First-principles data

CuGeMn in Pnma by r²SCAN => cell volume per atom 14.2 Å^3/atom
K₆Po₂Te in I4/mmm by GGA-PBEsol => magnitude ratio of negative to positive mode contributions to the CTE at 300 K (PBEsol) 1 %
IrUY₄ in P4/mcc by GGA-PBE => net spin moment 0.00 μ_B/atom
RbCoO2 in Pna21 by r2SCAN+U => cell volume per atom 16.5 Å^3/atom
Rh₈Ru in Immm, NSP calculation by r²SCAN => ΔHf 0.00 eV per atom
CaCo12B6 in R-3m by r²SCAN => ρ_calc 7.22 g/cm^3, energy above the lowest-energy combination of other phases 33 meV per atom, E_coh per atom 5.24 eV per atom, D(EF) 0.55 per eV per atom
HgK₂Pb₄ in I-42m by r2SCAN+rVV10 => cell volume per atom 38.3 Å^3/atom
BMg₃N₃ in P6₃/m by r²SCAN => ρ_calc 2.33 g/cm^3, energy above the lowest-energy combination of other phases 20 meV per atom, E_coh per atom 4.70 eV per atom; vs experiment: BMg3N3 (tetragonal, high-pressure phase): density 2.75 g/cm³
GdMnO₄ in I4₁/amd by r2SCAN+U => computed direct band gap 1.88 eV
Li₉Mg₇N₈ in F-43m by r²SCAN => ΔHf -0.70 eV per atom
B₂Rh₅Y₂ in R-3m, NSP calculation by r²SCAN => ρ_calc 8.95 g/cm^3, E_coh per atom 6.11 eV per atom, D(EF) 0.39 per eV per atom
Ag₂Cs₂MnTe₄ in I-4m2 by r2SCAN+rVV10 => highest magnetic moment on any atom 4.34 Bohr magnetons, volume magnetization μ0M 0.00 T, Fermi-level spin polarization magnitude 0.0 %, FM stabilisation energy against the most favourable competing order -81 meV per magnetic atom
P₃Tc in P2₁/m by r²SCAN => ΔHf -0.28 eV per atom
CuFeMnS₄Tl₂ in P4₂22 by r2SCAN+rVV10 => ρ_calc 6.16 g/cm^3, energy above the lowest-energy combination of other phases -8 meV per atom, E_coh per atom 3.91 eV per atom
Cs₂N₄WZr in I-4 by r²SCAN => net spin moment 0.00 μ_B/atom
CsF₆LiSn in F-43m by r2SCAN+rVV10 => ΔHf -2.95 eV per atom